Simulation summary

DFT (PBE) gives the (001) surface of cubic scandium nitride (film 11.3 angstroms in thickness) a ⟨dNN⟩ of 2.204 Å, a film thickness (nucleus to nucleus) of 8.919 Å and a minimum nearest-neighbour distance of 2.182 Å. DFT (PBEsol) gives the (010) surface of InGaAlAs3 [Imm2] (4.1 Å film) an electron affinity χ of 3.90 eV.